Simulation summary

1. CaRhAl4Si2 (No. 123): PET-OMat-S (machine-learned potential) elastic constant C44 49.71 GPa, Poisson's ratio (Hill average) 0.287, longitudinal speed of sound in a polycrystal 6.434 km/s, transverse speed of sound in a polycrystal 3.515 km/s, elastic Debye temperature 444.1 K
2. KAg2CuO2 (No. 139): SOGGA (remark: without LO-TO splitting) highest zone-center phonon frequency 610 cm-1
3. Ni3Zn3Si (No. 166): PET-OMat-S (machine-learned potential) (remark: without LO-TO splitting) highest zone-center phonon frequency 307 cm-1
4. InAl3P3Sb (No. 156), in the unit cell of GaAl3P3Sb: r²SCAN (remark: without LO-TO splitting) highest zone-center phonon frequency 484 cm-1